We ran rev-vdW-DF2 on an ordered monolayer of the phosphonic acid C12H11O3P (R-PO(OH)2 → RPO3H* + ½ H2, R = biphenyl-4-yl) on pristine Au(111) (remark: this kind of calculation missed its lab check; without the herringbone reconstruction) and found that its packing density with the lowest energy per molecule (out of 3.43, 3.92 and 4.58) is 4.58 molecules/nm².
We ran r²SCAN+rVV10 on rev-vdW-DF2 geometries on an ordered monolayer of the carboxylic acid C9H18O2 (R-COOH → RCOO* + H*, R = octyl, H* on a surface anion) on adsorbate-free α-Al₂O₃(11̄02) (remark: this kind of calculation missed its lab check) and found that its packing density with the lowest energy per molecule (out of 2.74 and 4.11) is 4.11 molecules/nm².
We ran BEEF-vdW on rev-vdW-DF2 geometries on an ordered monolayer of the phosphonic acid C4H11O3P (R-PO(OH)2 → RPO3* + H2, R = butyl) on pristine Ta(110) (remark: this kind of calculation missed its lab check) and found that its packing density with the lowest energy per molecule (out of 3.72, 4.35 and 5.21) is 3.72 molecules/nm².
When an ordered monolayer of the phosphonic acid C2H7O3P (R-PO(OH)2 → RPO3H* + ½ H2, R = ethyl) on pristine Rh(111) is calculated with rev-vdW-DF2 (remark: this kind of calculation missed its lab check), the packing density with the lowest energy per molecule (out of 3.22, 4.02 and 4.6) is 4.02 molecules/nm².
When an ordered monolayer of the alcohol C10H5F17O (R-OH → RO* + H*, R = 1H,1H,2H,2H-perfluorodecyl, H* on a surface anion) on pristine (0001) surface of hexagonal La₂O₃ is calculated with optB88-vdW on rev-vdW-DF2 geometries (remark: this kind of calculation missed its lab check; at one density or more, includes a rearrangement of the surface), the packing density with the lowest energy per molecule (out of 2.49, 2.99 and 3.74) is 3.74 molecules/nm².
When an ordered monolayer of the alcohol C12H26O (R-OH → RO* + H*, R = dodecyl, H* on a surface anion) on adsorbate-free β-phase Ga₂O₃(010) is calculated with rev-vdW-DF2 (remark: this kind of calculation missed its lab check; at one density or more, includes a rearrangement of the surface), the packing density with the lowest energy per molecule (out of 1.46, 2.91 and 4.37) is 1.46 molecules/nm².
We ran BEEF-vdW on rev-vdW-DF2 geometries on an ordered monolayer of the carboxylic acid C13H23F3O2 (R-COOH → RCOO* + ½ H2, R = 12,12,12-trifluorododecyl) on pristine W(110) (remark: this kind of calculation missed its lab check; at one density or more, a carboxylate has bent over, and binds through its carbon too) and found that its packing density with the lowest energy per molecule (out of 3.54, 4.04 and 4.72) is 4.04 molecules/nm².
When an ordered monolayer of the amine C6H7N (R-NH2 → RNH2*, R = phenyl) on bare RuAl(110) is calculated with rev-vdW-DF2 (remark: this kind of calculation missed its lab check; r2SCAN+rVV10's magnetism here may be an artefact; at one density or more, a ring has leant over, and binds through its carbons), the packing density with the lowest energy per molecule (out of 3.19 and 3.99) is 3.19 molecules/nm².
We ran BEEF-vdW on rev-vdW-DF2 geometries on an ordered monolayer of the carboxylic acid C13H26O2 (R-COOH → RCOO* + H*, R = dodecyl, H* on a surface anion) on clean rutile TiO₂(110) slab (remark: this kind of calculation missed its lab check; sensitive to the slab's thickness; at one density or more, not every molecule is bonded to the surface; at one density or more, protons moved, so the layer isn't quite the equation's product) and found that its packing density with the lowest energy per molecule (out of 2.61, 3.49 and 5.23) is 3.49 molecules/nm².
When an ordered monolayer of the phosphonic acid C11H23O3P (R-PO(OH)2 → RPO3H* + H*, R = undec-10-enyl, H* on a surface anion) on bare monoclinic WO3(001) is calculated with BEEF-vdW on rev-vdW-DF2 geometries (remark: this kind of calculation missed its lab check; at one density or more, protons moved, so the layer isn't quite the equation's product), the packing density with the lowest energy per molecule (out of 1.84 and 3.69) is 1.84 molecules/nm².
We ran rev-vdW-DF2 on an ordered monolayer of the carboxylic acid C19H38O2 (R-COOH → RCOO* + ½ H2, R = octadecyl) on pristine Co(0001) (remark: this kind of calculation missed its lab check) and found that its packing density with the lowest energy per molecule (out of 3.81, 4.76 and 5.44) is 3.81 molecules/nm².
We ran r²SCAN+rVV10 on rev-vdW-DF2 geometries on an ordered monolayer of C6H6O (R-OH → RO* + ½ H2, R = phenyl) on pristine Al(111) (remark: this kind of calculation missed its lab check) and found that its packing density with the lowest energy per molecule (out of 3.63, 4.15 and 4.84) is 4.84 molecules/nm².
When an ordered monolayer of the alcohol C10H5F17O (R-OH → RO* + H*, R = 1H,1H,2H,2H-perfluorodecyl, H* on a surface anion) on bare rutile GeO2(110) is calculated with optB88-vdW on rev-vdW-DF2 geometries (remark: this kind of calculation missed its lab check; sensitive to the slab's thickness; at one density or more, protons moved, so the layer isn't quite the equation's product), the packing density with the lowest energy per molecule (out of 2.24, 2.8 and 3.74) is 2.80 molecules/nm².
When an ordered monolayer of the alcohol C4H10O (R-OH → RO* + ½ H2, R = butyl) on pristine Ni(111) is calculated with rev-vdW-DF2 (remark: this kind of calculation missed its lab check), the packing density with the lowest energy per molecule (out of 3.85, 4.81 and 5.5) is 4.81 molecules/nm².
When an ordered monolayer of the phosphonic acid C10H6F17O3P (R-PO(OH)2 → RPO3H* + H*, R = 1H,1H,2H,2H-perfluorodecyl, H* on a surface anion) on bare wurtzite ZnO(101̄0) is calculated with rev-vdW-DF2 (remark: this kind of calculation missed its lab check), the packing density with the lowest energy per molecule (out of 1.99, 2.39 and 2.98) is 2.98 molecules/nm².
We ran BEEF-vdW on rev-vdW-DF2 geometries on an ordered monolayer of the alkyne C12H5F17 (C-H* + R-C≡CH → C-CH=CHR*, R = 1H,1H,2H,2H-perfluorodecyl) on H-covered diamond(111) with one H per top C site (remark: this kind of calculation missed its lab check) and found that its packing density with the lowest energy per molecule (out of 2.61, 3.04 and 3.65) is 3.04 molecules/nm².
When an ordered monolayer of the phosphonic acid C11H23O3P (R-PO(OH)2 → RPO3H* + ½ H2, R = undec-10-enyl) on clean NiAl(110) surface is calculated with BEEF-vdW on rev-vdW-DF2 geometries (remark: this kind of calculation missed its lab check), the packing density with the lowest energy per molecule (out of 3.46 and 4.33) is 4.33 molecules/nm².
When an ordered monolayer of the phosphonic acid C10H6F17O3P (R-PO(OH)2 → RPO3H* + H*, R = 1H,1H,2H,2H-perfluorodecyl, H* on a surface anion) on clean rutile SnO₂(110) slab is calculated with optB88-vdW on rev-vdW-DF2 geometries (remark: this kind of calculation missed its lab check; sensitive to the slab's thickness; at one density or more, a proton has passed between the heads, so the equation gives their average form; at one density or more, protons moved, so the layer isn't quite the equation's product), the packing density with the lowest energy per molecule (out of 1.86, 2.33 and 3.11) is 2.33 molecules/nm².